DFT results

When FeCuO in P4/nmm, no. 129 is calculated with DFT-HSE06 (remark: not the ground state), the net magnetic moment is 1.36 μB per atom.

When a 2D form of MnGeCl$_{4}$ in C2/m, no. 12 (2L) is calculated with rVV10, the net magnetic moment is 0.83 μB per atom.

We ran DFT-r2SCAN on a thin (110)-oriented layer of V$_{2}$Ga (~11 Å thick) and found that its net magnetic moment is 0.36 μB per atom.

We ran WC on Ti$_{5}$Mn$_{4}$Fe in P4/mmm, no. 123 and found that its net magnetic moment is 0.30 μB per atom.

When the (10-11) surface of NaMnCl3 in R-3 (5.4 Å film) is calculated with HSE12s, the net magnetic moment is 1.00 μB per atom.

When ZrTiCuAu3 in Imm2 is calculated with DFT-r2SCAN, the net magnetic moment is 0.16 μB per atom.

When the (100) surface of Ti2Co in I4/mmm (11.8 Å film) is calculated with BLYP, the net magnetic moment is 0.15 μB per atom.

When CoAlO4 in Cmmm is calculated with DFT-HSE06, the net magnetic moment is 0.33 μB per atom.

When Mn$_{2}$IrO$_{4}$ in Cmmm, no. 65 is calculated with AM05, the net magnetic moment is 1.27 μB per atom.

When Rh$_{2}$Co in P$\bar{3}$m1, no. 164 is calculated with r2SCAN+rVV10, the net magnetic moment is 0.76 μB per atom.

When MnCoO$_{4}$ in C2/m, no. 12 is calculated with optB86b-vdW (remark: doubtful), the net magnetic moment is 0.33 μB per atom.

We ran r2SCAN+D3(BJ)-ATM on the (100) surface of La3Cu2Sn2 in Immm (6.6 Å film) and found that its net magnetic moment is 0.28 μB per atom.